Q: What does ωB97M-V/SMD//B3LYP-D4 give for Ti silicate Ti-O scission by H2O2(aq) (cluster model Ti(OH)3-OSi(OH)3, no O-O scission) (plus 3 explicit H2O, etchant conc. 1 M, route beginning with attachment of the incoming group to the metal) (remark: this method missed its lab check; includes the metal's uptake of water; the metal may hold too few waters; forms with a further bridge, which can be much lower, were left out)?
A: The complexation free energy at 25 °C (reactant complex minus separated reactants) is 8.1 kJ mol⁻¹, the G_rel of the 1st TS (forming Ti–O bond, 25 °C, zero at separated reactants) is 13.7 kJ mol⁻¹, the Gibbs free energy of the first intermediate (bond intact, new non-water ligand on the metal) relative to the separated reactants at 25 °C is 2.3 kJ mol⁻¹, the G_rel of the 2nd TS (H transfer, 25 °C, reference: reactants at infinite separation) is 26.7 kJ mol⁻¹, the ΔG(IM2) relative to isolated reactants (bond unbroken, new metal-bound group other than H₂O, T = 25 °C) is -13.1 kJ mol⁻¹ and the Gibbs free energy of TS3 (H transfer) relative to the separated reactants at 25 °C is -2.4 kJ mol⁻¹.

Task: estimate the rev-vdW-DF2 result for the band of the Si-N stretch of NH bonded to Ru and Si (one mode per cell) at the reacting site after the step N-H* + RuCp2 → N-Ru(C5H5)* + CpH on β-Si3N4(0001) with surface densities of 6.0 nm⁻² for NH2 and 6.0 nm⁻² for NH (1.5 nm² surface cell) (remark: not checked against measurements; the product may have lower forms).
Answer: infrared intensity I⊥ (per cell, field perpendicular to the surface plane) 43 km/mol

Task: estimate the HSE06 result for Cl on O's site next to Hf on Zr's site in monoclinic ZrO2 in P21/c (charge 0, spin 1/2, on the O site with 3 Zr at a mean 2.09 Å, about C1 symmetry, nucleus: Zr with 7 O at 2.06 to 2.29 Å, 3.12 Å from the atom with the most spin) (remark: hardly checked against measurements for such a metal; much of the isotropic part may be the PAW potential's error; the isotropic part is numerically unsure by about 3 MHz; the orbital term is left out, and may be large; the isotropic part lacks core polarization).
Answer: smallest-magnitude principal value of the ⁹¹Zr hyperfine tensor 16.2 MHz, ⁹¹Zr hyperfine interaction tensor eigenvalue of second-largest magnitude 32.6 MHz and ⁹¹Zr principal hyperfine coupling constant of largest magnitude 40.1 MHz

Q: What does ωB97M(2) with measured sublimation enthalpies and rev-vdW-DF2's formation energy of the solid give for the reaction TiCpCl3(g) + 5 Al(C2H5)3(g) → Al3Ti(s) + AlCp(g) + AlCl3(g) + 15 C2H4(g) + 15/2 H2(g) (remark: the same calculation in ωB97M-V missed its lab check)?
A: The reaction enthalpy at 298 K is 12.91 eV.

Q: What does RPBE on r²SCAN geometries give for dissolved Cd in RuAl in Pm-3m (rich limits set by the pure elements or spontaneous vacancies, ignoring other compounds) (remark: the same calculation in r2SCAN missed its lab check; this route is in doubt)?
A: The Q (V_Ru mechanism, equilibrium, Ru-rich, from the most stable site) is 3.62 eV, the Ru-rich equilibrium activation enthalpy of diffusion via V_Al, with its most stable site as the zero of energy is 5.57 eV, the Al-rich equilibrium activation enthalpy of diffusion via V_Ru, with its most stable site as the zero of energy is 2.35 eV and the Q (V_Al mechanism, equilibrium, Al-rich, from the most stable site) is 9.38 eV.

Q: What does HSE06 give for a Rh_Ce center in fluorite cerium dioxide?
A: The closest rhodium–oxygen distance, charge state -2 is 1.96 Å, the magnitude of the Rh displacement from its lattice site for defect charge -2 is 1.18 Å, the closest rhodium–oxygen distance, charge state -3 is 2.02 Å and the magnitude of the Rh displacement from its lattice site for defect charge -3 is 1.36 Å.

Q: What does rev-vdW-DF2 give for the C_Ti defect 5.1 Å beneath the Si/Ti-terminated (210) surface of TiSi (axes b < c < a, C relaxes off the site)?
A: The height h of C above the top atoms of the bare surface is -6.23 Å, the off-site displacement of C is 1.47 Å, the nearest-neighbor C–Si distance is 2.00 Å, the nearest-neighbor C–Ti distance is 2.20 Å, the Bader charge of the carbon atom is -2.10 e and the greatest distance moved by a host atom is 0.57 Å.

Q: What does HSE06-D3//r²SCAN+rVV10 give for SiH2Cl2 adsorbed on a hydroxylated MgO(111) surface with a bridging OH density of 13.1 nm⁻² (undissociated, 1.09 molecules/nm²) (remark: not checked against measurements; at best metastable, as a reacted form is lower in r2SCAN+rVV10; a bond of the surface opens)?
A: The ΔE_ads (negative means binding) is -1.14 eV.

Q: What does r²SCAN molecular dynamics give for one impact of a neutral 25 eV Ar atom on Cl-passivated 2×1 Ge(100) surface with each dimer atom capped by a single Cl (along the surface normal, aimed 0.1 Å off the outermost atom (Cl), line of flight 0.10 Å from Cl located 2.0 Å above the top and 0.69 Å from Ge at the top, substrate at 0 K, depths positive below the host's highest atom, negative above) (remark: one trajectory, not a mean)?
A: The projectile depth at 1.2 fs is -5.70 Å, the projectile depth at 7.1 fs is -5.05 Å, the projectile depth at 13 fs is -4.40 Å, the projectile depth at 19.3 fs is -3.76 Å, the projectile depth at 25.9 fs is -3.30 Å and the projectile depth at 40.2 fs is -3.23 Å.

Q: What does HSE06 on r²SCAN geometries give for an O atom (bonded to 2 Ga and 1 Zn; 2.16 Å from the defect) at interstitial H (charge +1; as a hydroxyl; nearest metals Ga at 2.4 Å, Ga at 2.5 Å, Ga at 2.9 Å, Ga at 3.1 Å and Zn at 3.3 Å) in amorphous Ga-Zn oxide (Ga:Zn = 5:1) (remark: such values missed their lab check; a learned potential made the glass)?
A: The ¹⁷O quadrupole coupling constant (C_Q) is -4.89 MHz.

Task: estimate the r²SCAN ΔSCF on HSE06 geometries result for an In atom (bonded to 4 O at 2.02 to 2.08 Å; 2.1 Å from the defect's centre; 3.7 Å into the amorphous In2O3 from the interface) at an O vacancy with added 2 H (charge +4; 5.2 Å into the amorphous In2O3 from the interface) in a stack of amorphous In2O3 capped with amorphous HfO2 (remark: atoms' shifts narrowly missed their lab check; one small model of the interface; includes a wider rearrangement of the stack; an unsure alignment; the passivant doesn't stay bonded at the defect).
Answer: change in the same atom's In 3d binding energy on introducing the defect 0.32 eV

Task: estimate the r2SCAN result for a Ga atom (bonded to 4 O; 3.59 Å from the defect) at interstitial H (charge -1; as H on metal; nearest metals Ga at 1.6 Å, In at 2.5 Å, Ga at 2.7 Å, Ga at 2.8 Å and In at 3.5 Å) in amorphous oxide of In and Ga in the atomic ratio 1:2 (remark: such values missed their lab check; a learned potential made the glass; usually not the lowest form at this charge; includes a lasting rearrangement of the glass).
Answer: quadrupole interaction constant C_Q of the ⁷¹Ga nucleus -15.5 MHz and quadrupolar asymmetry 0.77